Computed values

| compound | space group | case | functional | remark | axial ⁹¹Zr hyperfine coupling b (A∥ = a + 2b) [MHz] |
|---|---|---|---|---|---|
| monoclinic ZrO2 | P21/c | La on Zr's site next to Y on Zr's site, charge -1, spin 1/2, about C1 symmetry, nucleus: Zr with 7 O at 2.04 to 2.34 Å, 4.02 Å from the atom with the most spin | DFT-HSE06 | this charge is never the stable one; the isotropic part lacks core polarization | -3.80 |